DFT results

AlMe3-adsorbed Si(111) slab with one Cl atom on each top Si atom, molecular adsorbate, areal density 0.87 nm⁻² by HSE06-D3//r2SCAN+rVV10 (remark: not checked against measurements; counts from the monomer, though the vapour can be largely dimers; at best metastable, as a reacted form is lower in r2SCAN+rVV10) -> E$_{ads}$ (negative for stable adsorption) -0.41 eV
α-cristobalite SiO2(101) with 4.9 single silanols per nm², reaction O-SiPh(OMe)2* + H2O → O-SiPh(OH)(OMe)* + MeOH (co-reactant's ligand exchange; following O-H* + SiPh(OMe)3 → O-SiPh(OMe)2* + MeOH; the grafted Si is bonded to one O of the surface), 1.63 nm² cell by r2SCAN+rVV10 (remark: this method missed its lab check on barriers; a higher saddle may lie on the way) -> transition-state energy relative to the adsorbed state 1.22 eV, energy of the transition state above the separated reactants 0.41 eV, ΔE‡_rev (adsorbed products) 1.09 eV